Computed values

r²SCAN predicts that monoclinic MnCoSi2(012) surface (P21, no. 4) has a surface energy per unit area of 2.01 J/m2.
r2SCAN+rVV10 predicts that the (010) surface of LiAgF4 (C2/c) has a surface energy per unit area of 0.35 J/m2.